Computed values

DFT (r2SCAN) predicts that Cs₂Li₂Po₄Zr in C2/m has an energy of formation of -1.02 eV per atom. DFT (r2SCAN) gives ClO₂₈Re₇Sr₄ in P1 an energy of formation of -2.19 eV per atom.